Computed values

r2SCAN+U gives TaMoO$_{4}$ [I4$_{1}$md, no. 109] a maximum spin polarization of the current over all directions of 0.0 %, a largest altermagnetic band splitting of 0.00 eV, a mean altermagnetic band splitting of 0.000 eV and an energy of the lowest non-altermagnetic order relative to the lowest altermagnetic order of -0.7 meV per magnetic atom.